Simulation summary

DFT-HSE06 run on Ba5Al6O14 (Cmc21) finished: heat of formation = -3.03 eV per atom
r2SCAN+rVV10 run on rock-salt RaSe (Fm-3m) finished: heat of formation = -2.25 eV per atom